Computed values

- NdOBr (neodymium oxide bromide) (P4/nmm): r2SCAN+rVV10 (remark: 4f levels left out) theoretical least direct gap 4.90 eV
- sulphotsumoite (Bi3Te2S): r2SCAN+rVV10 formation energy -0.23 eV/atom
- Pd2MgLu (Fm-3m): r²SCAN volume 18.1 Å³/atom
- Al2O2Te (Cmc21): r²SCAN volume 17.1 Å³/atom
- Hg3BClF3 (Cm): r2SCAN+rVV10 net magnetic moment 0.00 μB/atom
- GaSr2SbO6 (R-3): a calculation of effective masses (r2SCAN on HSE06's structure, without spin-orbit coupling) mean hole mass 1.77 mₑ, density-of-states mass of the electrons 0.32 mₑ, electron mass in the lightest direction 0.29 mₑ, electron mass in the heaviest direction 0.34 mₑ, electrons' distance to the next band at their edge 4.26 eV, density-of-states mass of the holes 5.53 mₑ
- RuNbB3 (Cmcm): r²SCAN net magnetic moment 0.00 μB/atom
- NbON (niobium(V) oxynitride) (C2/m): r²SCAN formation energy -1.93 eV/atom